Simulation summary

W4Mo(110) in C2/m, 12.7 Å film | r2SCAN | workfunction 4.4 eV